First-principles data

## gaseous W(NH2)3, name: triamidotungsten
PBE0-D3(BJ)//ωB97X-D3(BJ) results
remark: not checked against measurements; a ground state's spin is unsure
adiabatic ionisation energy: 6.20 eV

## gaseous La(iPrCp), name: (isopropylcyclopentadienyl)lanthanum
PBE0-D3(BJ)//ωB97X-D3(BJ) results
remark: not checked against measurements; a ground state's spin is unsure
adiabatic ionization energy (AIE) including structural rearrangement of the cation: 4.55 eV
electron affinity (vertical): 0.58 eV
adiabatic electron affinity: 0.60 eV